Calculated properties

| compound | space group | method | magnetic moment per atom [μB per atom] |
|---|---|---|---|
| F₅FeMn | C2/c, no. 15 | r2SCAN+U | 0.00 |
| F₆Fe₂Pb | C2/c, no. 15 | r2SCAN+U | 0.89 |
| beta-O₇Si₂Y₂ | - | DFT-r2SCAN | 0.00 |
| CdO₃Se | P2₁/c, no. 14 | DFT-r2SCAN | 0.00 |